Calculated properties

[DFT (r2SCAN)] NaAg2ZnF6 (P21/c): 4d-projected electron count per Ag site in the occupied bands = 9.6, occupied Ag 4d band center relative to the Fermi level = -1.79 eV, 3d-projected electron count per Zn site in the occupied bands = 10, occupied Zn 3d band center relative to the Fermi level = -4.00 eV, 2p-projected electron count per F site in the occupied bands = 5.7, occupied F 2p band center relative to the Fermi level = -3.67 eV
[r2SCAN+rVV10] Cs2NiMnS4 (Fddd): 5p-projected electron count per Cs site in the occupied bands = 6.0, occupied Cs 5p band center relative to the Fermi level = -8.35 eV, 3d-projected electron count per Ni site in the occupied bands = 8.5, occupied Ni 3d band center relative to the Fermi level = -2.62 eV, 3d-projected electron count per Mn site in the occupied bands = 5.4, occupied Mn 3d band center relative to the Fermi level = -3.02 eV